First-principles data

PET-OMat-S (machine-learned potential) gives the (11-20) surface of Zr4SnC2Sb in P-6m2 (5.1 Å film) a γ$_{surf}$ of 1.71 J m⁻².
DFT (r2SCAN) predicts that a neutral Zn vacancy in Sc4ZnS2 in Cmcm (28-atom cell, from the pure elements) has a formation enthalpy of 1.70 eV.
hybrid DFT (HSE06) predicts that the (11$\bar{2}$0) face of trigonal MoNbW$_4$ in P3m1, #156 (t$_{film}$ = 9.0 Å) (remark: doubtful) has a DOS near E$_F$ (about ±0.2 eV) of 0.500 states/eV per atom.
hybrid DFT (HSE06) gives a neutral Pd vacancy (site 2 of 2) in BaPd3Ge in Imma (30-atom cell) a DOS near E$_F$ (about ±0.4 eV) of 0.348 states/eV per atom.
DFT (PBEsol) predicts that orthorhombic Ni$_3$Sr$_2$ in Cmce, #64 has an atomic volume of 19.4 Å3/atom.
OFR2 gives tetragonal Al$_{12}$BaPt$_2$Sr in I4/mmm, #139 (remark: doubtful: it includes the strain energy of another functional's geometry) a formation energy from the elements of -0.53 eV/atom.
DFT (PBEsol) predicts that the point defect V$_{\mathrm{P}}^{0}$ (site 1 of 8) in rhombohedral AlGa$_7$P$_8$ in R3m, #160 (cell size N$_{atoms}$ = 48) (remark: doubtful: the moment doesn't fit the electron count, so bands are partly filled on this k-mesh) has a net spin magnetisation per cell of 0.872 μ_B and a highest spin moment of any atom of 0.079 μ_B.
r2SCAN+rVV10 gives the point defect W$_{\mathrm{Cu}}$ in wurtzite-stannite Cu$_2$MgS$_4$Si (1 out of 8) a net spin magnetisation per cell of 1 μ_B and a highest spin moment of any atom of 0.525 μ_B.
DFT (r2SCAN) predicts that a neutral Al interstitial in CaAl2Si2 in P63/mmc (30-atom cell, from the pure elements) has a formation enthalpy of 1.39 eV.
hybrid DFT (HSE06) gives a (001)-cut slab of trinickel phosphide (Ni$_3$P) (about 10 Å thick, with platinum in place of the outermost nickel) a DOS near E$_F$ (about ±0.2 eV) of 0.317 states/eV per atom.
mBEEF predicts that trigonal H$_9$LiMg$_2$Ni$_3$ in P$\bar{3}$m1, #164 has a DOS near E$_F$ (about ±0.4 eV) of 0.132 states/eV per atom.
hybrid DFT (HSE06) gives a neutral As vacancy (site 1 of 7) in In3Al5PAs7 in R3m (48-atom cell) a calculated energy gap between occupied and unoccupied states of 0.000 eV and a highest spin moment of any atom of 0.086 μ_B.
DFT-LDA gives the point defect La$_{\mathrm{Pu}}$ in cubic Ir$_2$Pu in Fd$\bar{3}$m, #227 (1 out of 8) (remark: doubtful: it includes the strain energy of another functional's geometry) a substitution energy of -0.10 eV.
r2SCAN+rVV10 predicts that orthorhombic barium metaniobate (BaNb$_2$O$_6$) in Pbam, #55 has a formation energy from the elements of -3.17 eV/atom.
r2SCAN+SOC gives tetragonal Ag$_3$AuCa$_4$Pb$_8$ in I$\bar{4}$2m, #121 (remark: doubtful: it includes the strain energy of another functional's geometry) a formation energy from the elements of -0.37 eV/atom.
DFT (PBEsol) predicts that the (110) surface of MgSn2 in C2/m (6.1 Å film) has a γ$_{surf}$ of 0.44 J m⁻².
PET-OMat-S (machine-learned potential) predicts that tetragonal Ag$_4$Au in I4/mmm, #139 has an incompressibility of 95 GPa.
DFT (PBEsol) predicts that tetragonal AlPu$_3$ in P4mm, #99 has a cell parameter a of 4.561 Å and a unit-cell edge length c of 3.757 Å.
DFT (r2SCAN) predicts that the point defect Ta$_{\mathrm{W}}$ in cubic Ir$_3$W in Pm$\bar{3}$m, #221 (1 out of 8) has a substitution energy of -1.93 eV.
DFT (PBEsol) predicts that Rb4AlInGa4 in Imm2 has a formation energy from the elements of -0.11 eV/atom.
hybrid DFT (HSE06) predicts that the point defect Zn$_{\mathrm{Al}}$ (site 2 of 2) in monoclinic Al$_4$MgO$_7$ in C2/c, #15 (1 out of 16) has a calculated maximum gap around the Fermi energy of 4.763 eV, a calculated energy gap between occupied and unoccupied states of 0.734 eV, a net spin magnetisation per cell of 1 μ_B and a highest spin moment of any atom of 0.416 μ_B.
DFT (PBEsol) predicts that a (100)-cut slab of Pt$_5$Sc$_2$Zn (around 8 Å in thickness, indices relative to the ordered structure's axes, outermost Pt exchanged for Rh) has an average nearest-neighbor distance of 2.610 Å, a distance between the outermost atomic planes of 7.589 Å and a nearest-neighbour distance from a substitution site to the rest of the slab of 2.499 Å.
DFT (PBEsol) predicts that a neutral Si-on-In antisite in Cr6InSi in Pm-3 (32-atom cell) has a DOS near E$_F$ (about ±0.4 eV) of 0.759 states/eV per atom.
TM gives the point defect V$_{\mathrm{Tl}}^{0}$ in tetragonal CuF$_3$Tl in I4/mcm, #140 (cell size N$_{atoms}$ = 30) (remark: doubtful: the average over energy may be far from the value at the Fermi level itself, and can even change the other way) a DOS near E$_F$ (about ±0.4 eV) of 0.333 states/eV per atom.
PET-OMat-S (machine-learned potential) gives Co7Ni in Fm-3m a formation energy from the elements of 0.01 eV/atom.
DFT (r2SCAN) predicts that tetragonal AgC$_2$Na in P4/mmm, #123 has an atomic volume of 18.4 Å3/atom.
DFT (PBEsol) gives the point defect Re$_{\mathrm{Pd}}$ in orthorhombic palladium diselenide (1 out of 8) (remark: doubtful: it includes the strain energy of another functional's geometry) a substitution energy of 0.19 eV.
DFT-LDA predicts that the point defect V$_{\mathrm{Li}}^{0}$ (site 4 of 6) in monoclinic lithium orthotantalate (Li$_3$TaO$_4$) in P2/c, #13 (cell size N$_{atoms}$ = 48) has a net spin magnetisation per cell of 1.007 μ_B and a highest spin moment of any atom of 0.278 μ_B.
MS0 gives hexagonal tungsten disilicide in P6$_2$22, #180 a calculated energy gap between occupied and unoccupied states of 0.103 eV.
optB88-vdW predicts that the (001) face of monoclinic AlBa$_2$LiS$_4$ in P2$_1$/m, #11 (t$_{film}$ = 15.6 Å) has a calculated direct gap E$_g$,dir of 2.581 eV.
DFT (r2SCAN) gives the (110) face of tetragonal IrPt$_8$ in I4/mmm, #139 (t$_{film}$ = 11.7 Å) an average nearest-neighbor distance of 2.724 Å, a film thickness measured between the outermost atomic centers of 9.698 Å and a minimum nearest-neighbour distance of 2.695 Å.
MACE-MPA-0 (machine-learned potential) gives ScTi3In3 in P63/m an incompressibility of 82 GPa.